DFT results

Q: What does HSE06 give for a sheet of ZrSnS2Se2 (space group Pm) (1 layer) (remark: doubtful)?
A: The electron affinity is 6.1 eV.

Q: What does PET-OMat-S (machine-learned potential) give for rock-salt TiC(1 1 0) surface (space group No. 225) (film 9.2 angstroms in thickness)?
A: The surface energy is 3.3 J/m².
Experiment gives TiC (Fm-3m) a mean surface energy of 1.19 J/m² (face).

Q: What does PET-OMat-S (machine-learned potential) give for Co2Rh2Ru (space group No. 139)?
A: The bulk modulus is 196 GPa.

Q: What does PBEsol give for a substitutional Ag impurity at the Hg site in ZnHg2Te3 (space group No. 5) (sublattice concentration 1/8)?
A: The substitution energy is 0.4 eV.

Task: estimate the PBE result for Si5CGe4(1 0 0) surface (space group No. 44) (film 5.6 angstroms in thickness) (remark: doubtful: it includes the strain energy of another functional's geometry).
Answer: surface energy 1.0 J/m²

Q: What does mBJ give for a neutral Si vacancy defect (site 1 of 2) in Ge3Si3N8 (space group No. 5) (supercell size: 28 atoms) (remark: doubtful)?
A: The calculated widest gap near the Fermi level is 1.840 eV.

Task: estimate the rev-vdW-DF2 result for a neutral S vacancy defect (next to 2 Mo and 1 Ti) in TaMo2TiS8 (space group No. 25) (supercell size: 24 atoms).
Answer: density of states within about 0.4 eV of the Fermi level 0.442 states/eV per atom

Task: estimate the non-SCC DFTB (tight binding) result for CSi2(1 1 0) surface (space group No. 74) (film 7.6 angstroms in thickness).
Answer: surface energy 0.7 J/m²

Q: What does PBEsol give for ScLuPCl (space group No. 160)?
A: The volume is 20 Å³ per atom.

Task: estimate the PBEsol result for NbTe4(1 1 0) surface (space group No. 124) (film 9.2 angstroms in thickness).
Answer: mean distance to the nearest neighbour 2.819 Å, distance between the film's outermost nuclei 8.376 Å and shortest distance between two atoms 2.793 Å

Q: What does PBE give for SnZnO3(0 0 1) surface (space group No. 12) (film 7.7 angstroms in thickness)?
A: The ionization potential is 7.7 eV.

Task: estimate the PW91 result for Co4MgCaO8 (space group No. 38) (remark: doubtful).
Answer: mean electron effective mass 4.37 electron masses